Calculated properties

DFT (PBEsol) run on TaTiMoPt (I4/mmm) finished: E_form = -0.51 eV atom⁻¹